Within DFT-r2SCAN, K2ThGe2O6 (space group C2/m, #12) is found to have a calculated smallest direct gap of 4.67 eV and a calculated fundamental gap including spin–orbit effects of 4.46 eV. Within r²SCAN shifted to the HSE06 gap, CsNa(BH4)2 (space group R-3m, #166) is found to have a lowest photon energy with direct absorption coefficient α_dir ≥ 1 μm⁻¹ of 7.06 eV, a calculated absorption onset energy minus bandgap of 0.29 eV, a lowest photon energy with direct absorption coefficient α_dir ≥ 10 μm⁻¹ of 7.19 eV, a linear absorption coefficient (direct transitions, 589 nm) of 0.00 per μm and an ideal solar cell efficiency for a 0.5 μm thick absorber with direct absorption only of 0.0 %.